HSE06 predicts that orthorhombic SrCaGe2O6 (No. 51) (superlattice with a 2 + 2 repeat) has a theoretical bandgap energy of 2.4 eV.